First-principles data

formula  space group  case  method  remark  result  experimental value
NaBeP  P-6m2  Al substituting for Be, 25% Al  r2SCAN  -  computed largest gap near EF 0.844 eV; computed energy separation between the highest filled and lowest empty states 0.000 eV  -
W4Se3Te5  P3m1  substitutional As on the Te site (site 3 of 5), 1 in 15  r2SCAN  doubtful  computed largest gap near EF 0.556 eV  -
AgH3NBr  P21/m  substitutional Pb on the Ag site, 1 in 8  DD-PBE0  doubtful  computed largest gap near EF 2.150 eV  -
Cd2HgSeTe2  Cm  neutral Te vacancy (next to 2 Cd and 2 Hg), 36-atom cell  HSE06  -  computed largest gap near EF 1.390 eV; computed energy separation between the highest filled and lowest empty states 1.390 eV  -
Ag2HgSnS3Se  Cm  substitutional O on the S site (site 1 of 2), 1 in 12  HSE03  -  computed largest gap near EF 0.514 eV; computed energy separation between the highest filled and lowest empty states 0.514 eV  -
AgCl (silver monochloride)  R3m  substitutional Cu on the Ag site (site 1 of 4), 1 in 16  r2SCAN  -  computed largest gap near EF 0.860 eV; computed energy separation between the highest filled and lowest empty states 0.860 eV  undoped AgCl (face-centred cubic, Fm-3m): band gap = 3.3 eV
GaAl3P4  Pmm2  substitutional Zn on the Al site (site 1 of 2), 1 in 12  HSE06  -  computed largest gap near EF 2.187 eV; computed energy separation between the highest filled and lowest empty states 0.000 eV  -
SrBiAsO5  P-1  substitutional S on the O site (site 5 of 5), 1 in 30  PBEsol  -  computed largest gap near EF 3.109 eV; computed energy separation between the highest filled and lowest empty states 3.109 eV  -